Calculated properties

Compound	Method	d_min(C–Ir), adsorbate C to surface Ir [Å]	Longest C-C bond length in the adsorbate [Å]	r_max(C–H), adsorbate-internal bonds [Å]
Ir(100) with adsorbed CHCHC	rev-vdW-DF2	1.93	1.44	1.10